Within r2SCAN, a (10-11) slab of tantalum mononitride (TaN) [P-6m2] (WC-type structure, 17.2 Å slab, relaxed in the 1×1 cell, cut between atomic planes 1.59 Å apart, with Ta outermost on one side and N on the other, on the side cut with Ta outermost, for the N atom 2.14 Å below the outermost atom) (remark: r2SCAN probably overstates the clean faces' magnetism) is found to have an outward displacement from the ideal bulk position of 0.03 angstrom, a magnitude of the lateral shift from the unrelaxed bulk position of 0.01 angstrom, a net Bader charge of -1.61 e, a d<sub>min</sub>(N-Ta) of 2.143 angstrom and a magnetic moment on the atom of 0.00 μ_B. Within r2SCAN, a (01-11) slab of silicon dioxide (SiO<sub>2</sub>) [P3<sub>1</sub>21] (α-quartz structure, 16.7 Å slab, relaxed in the 1×1 cell, cut between atomic planes 0.94 Å apart, with O outermost on both sides, for the O atom 0.71 Å below the outermost atom) (remark: the slab may have begun to change phase, so it may depend on the thickness; the clean faces are a reconstruction, which may need heat to form; may depend on the slab's thickness; the indices depend on the axes' setting, which may be turned 180° about c from the usual one) is found to have an outward displacement from the ideal bulk position of 0.81 angstrom, a magnitude of the lateral shift from the unrelaxed bulk position of 0.85 angstrom, a net Bader charge of -1.62 e and a d<sub>min</sub>(O-Si) of 1.611 angstrom.